First-principles data

1. GaNbO4 (gallium niobium oxide) (I41md, no. 109), (110) surface, 4.6 Å film: r²SCAN+rVV10 surface energy γ 1.13 J/m^2
2. V2GeO6 (C2/m, no. 12), (100) surface, 13.8 Å film: MACE-MPA-0 (machine-learned potential) surface energy γ 0.50 J/m^2
3. CaRu2As2 (calcium ruthenium arsenide) (I4/mmm, no. 139), (100) surface, 8.3 Å film: hybrid DFT (HSE06) (remark: doubtful: it includes the strain energy of another functional's geometry) surface energy γ 1.63 J/m^2
4. MgCd2S2Te (P3m1, no. 156), (11-20) surface, 10.6 Å film: PET-MAD-S 1.6 (machine-learned potential) surface energy γ 0.34 J/m^2
5. In2AlPAs2 (P-3m1, no. 164), (10-10) surface, 13.4 Å film: DFT-PBEsol surface energy γ 0.69 J/m^2
6. BaZnO2 (Pna21), (010) surface, 3.7 Å film: DFT-PBEsol surface energy γ 0.46 J/m^2
7. Sc2HfPd3Ge3 (Amm2), (010) surface, 5.8 Å film: hybrid DFT (HSE06) (remark: doubtful: it includes the strain energy of another functional's geometry) surface energy γ 1.83 J/m^2
8. BaMgSi (barium magnesium silicide) (Pnma, no. 62), (010) surface, 4.8 Å film: PBEsol+D3 surface energy γ 0.93 J/m^2
9. intermetallic Ag4Cu3 (C2/m, no. 12), (100) surface, 9.4 Å film: MACE-MPA-0 (machine-learned potential) surface energy γ 0.89 J/m^2
10. intermetallic NiCu5 (Amm2, no. 38), (010) surface, 6.3 Å film: hybrid DFT (HSE06) (remark: doubtful: it includes the strain energy of another functional's geometry) surface energy γ 1.58 J/m^2
11. Pb5SSe4 (I4/m, no. 87), (110) surface, 13.6 Å film: rSCAN (remark: doubtful: it includes the strain energy of another functional's geometry) surface energy γ 0.30 J/m^2
12. SrB2C2 (P4/mbm, no. 127), (100) surface, 5.4 Å film: HSEsol+SOC (remark: doubtful: it includes the strain energy of another functional's geometry) surface energy γ 2.19 J/m^2
13. Ag2HgSiSe3Te (Cm, no. 8), (010) surface, 16.7 Å film: PET-OMAD-S (machine-learned potential) surface energy γ 0.27 J/m^2
14. Hf2IrCo2 (P4/mbm), (100) surface, 9.9 Å film: DFT (LDA) (remark: doubtful: it includes the strain energy of another functional's geometry) surface energy γ 3.03 J/m^2
15. Mg2Si (magnesium silicide) (P-62m, no. 189), (10-10) surface, 12.2 Å film: DFT-PBEsol surface energy γ 0.97 J/m^2
16. D019 WIr3 (P63/mmc, no. 194), (10-10) surface, 19.0 Å film: HISS (remark: doubtful: it includes the strain energy of another functional's geometry) surface energy γ 3.53 J/m^2